Computed values

With PBE, we obtain for tetragonal Na2MnZnSb2 (sodium manganese zinc antimonide) in P-4m2, #115 a hole mass (harmonic mean over directions) of 0.212 m_e and a largest spin moment on one atom of 3.801 μB. With PBE, we obtain for rhombohedral BiFeO3 (+0.5% biaxial strain in the (0001) plane) (remark: doubtful: the k-points may have missed a band edge, or a crossing of bands) a hole mass (harmonic mean over directions) of 3.280 m_e.